{"compound": "Bi2ClGaSe4", "space_group": "C2/m", "method": "r2SCAN+rVV10 shifted to the HSE06 gap", "refractive index n (λ → ∞)": 3.35, "high-frequency dielectric constant": 11.2, "index of refraction at 589 nm": 4.09, "birefringence Δn at long wavelengths": 0.296, "birefringence (λ = 589 nm)": 0.532, "threshold energy for direct absorption of 1 per micrometer [eV]": 1.87}
{"compound": "AgCsPRb", "space_group": "Ama2", "method": "r2SCAN+rVV10 shifted to the HSE06 gap", "refractive index n (λ → ∞)": 2.52, "high-frequency dielectric constant": 6.34, "index of refraction at 589 nm": 3.12, "birefringence Δn at long wavelengths": 0.338, "birefringence (λ = 589 nm)": 0.774, "threshold energy for direct absorption of 1 per micrometer [eV]": 2.06}
{"compound": "orthorhombic hydrogen chloride", "method": "r2SCAN+rVV10 shifted to the HSE06 gap", "refractive index n (λ → ∞)": 1.59, "high-frequency dielectric constant": 2.53, "index of refraction at 589 nm": 1.61, "birefringence Δn at long wavelengths": 0.143, "birefringence (λ = 589 nm)": 0.151, "Abbe number Vd": 54}
{"compound": "AmCrO3", "space_group": "Pnma", "method": "r2SCAN+U shifted to the HSE06 gap", "refractive index n (λ → ∞)": 2.32, "high-frequency dielectric constant": 5.36, "index of refraction at 589 nm": 2.45, "birefringence Δn at long wavelengths": 0.082, "birefringence (λ = 589 nm)": 0.132, "Abbe number Vd": 8.6}